Computed values

crystal & space group & system & method & remark & work function [eV] \\
\hline
Co4NiCu & P3m1 & (11-20) surface, 3.7 Å film & SOGGA & - & 4.48 \\
RuSrSi$_{3}$ (100) & #107 & 8.4 Å film & HSEsol & - & 3.61 \\
B1 americium phosphide (110) & - & 10.0 Å film & HSE06 & - & 3.37 \\
AuPt$_{2}$ & - & (0001) slab, about 14 Å thick ({111} on the underlying cubic axes), with Ir for the outermost Pt & GGA-PBEsol & - & 5.98 \\
AuPt$_{3}$ (110) & #47 & 6.9 Å film & HSE06 & - & 5.72 \\
ordered Hf$_{0.2}$Ti$_{0.8}$C (110) & #87 & 9.8 Å film & r²SCAN & - & 4.26 \\
CuTiHf (110) & #129 & 6.5 Å film & HISS & - & 4.04 \\
Ir$_{5}$Ti$_{6}$ (010) & #65 & 6.3 Å film & HSE06 & - & 4.51 \\
CoNbP (010) & #62 & 5.4 Å film & mBEEF & - & 4.46 \\
Sc2Pt2In & P4/mbm & (101) surface, 12.1 Å film & GGA-PBEsol & - & 3.57 \\
NbWMo & C2/m & (110) surface, 7.8 Å film & WC & - & 4.06 \\
Au$_{6}$MgBa$_{2}$Si (11$\bar{2}$0) & #166 & 6.7 Å film & GGA-PBEsol & - & 4.14 \\
ordered Ta$_{0.6}$Nb$_{0.4}$C (001) & #71 & 15.7 Å film & LDA & - & 4.07 \\
RuMo$_{2}$V$_{3}$ (101) & #123 & 11.4 Å film & r2SCAN+SOC & - & 3.79 \\
AuPtTi (100) & #129 & 10.1 Å film & AM05 & - & 3.92 \\
CoRhRu (110) & #107 & 9.3 Å film & HSE06 & doubtful & 4.68 \\
Sn$_{2}$Ag$_{4}$Se$_{5}$ (10$\bar{1}$1) & #166 & 7.2 Å film & SCAN+rVV10 & - & 5.34 \\
AgYLaMg (110) & #99 & 10.6 Å film & vdW-DF-C09 & - & 2.79 \\
Al$_{3}$Cu$_{2}$Sr$_{4}$ (110) & #12 & 11.7 Å film & HSEsol & - & 2.43 \\
VHfGe (001) & #129 & 21.6 Å film & HSE06 & - & 2.57 \\
La5Ag4Sn & P4/mmm & (101) surface, 14.6 Å film & GGA-PBEsol & - & 3.37 \\
Al$_{5}$CoRu$_{4}$ (110) & #123 & 6.3 Å film & GGA-PBEsol & - & 4.83 \\
BSi2As & I-42d & (110) surface, 9.0 Å film & LAK & - & 4.61 \\
HfTiN2 & P63/mmc & (11-20) surface, 4.6 Å film & HSE06 & - & 3.28 \\
Ag5In4 & P-1 & (010) surface, 9.1 Å film & GGA-PBEsol & - & 4.26 \\
Au$_{4}$Pd$_{2}$Sr (100) & #139 & 3.5 Å film & r²SCAN & - & 5.38 \\
Co2ZnSi & - & (110) film, about 11 Å thick (on the ordered crystal's own axes), with Ir for the outermost Co & HSEsol & - & 5.05 \\
AlGeTe$_{3}$ & #36 & isolated sheet, 2 layers & HSE06 & - & 5.32 \\
CaMg3 & P63/mmc & (10-11) surface, 7.9 Å film & MS-PBEl & - & 3.34 \\
TaAsTe (100) & #71 & 5.4 Å film & MGGAC & - & 4.77 \\
HfPdCu & I4mm & (110) surface, 14.3 Å film & BEEF-vdW & - & 4.50 \\
Rh$_{2}$ScSi$_{2}$ (100) & #139 & 5.9 Å film & GGA-PBEsol & - & 4.53 \\